First-principles data

| crystal | theory | remark | standard deviation over sites of the occupied Kohn-Sham defect level, charge 0 [eV] |
|---|---|---|---|
| oxygen vacancy in 3:1:2 amorphous In-Al-Zn oxide (In:Al:Zn cation ratio) | DFT-r2SCAN | a learned potential made the glass; probably too shallow; leaves out levels buried in the valence band; some of its traps are shallow in r2SCAN, and may ionise in a larger cell | 0.39 |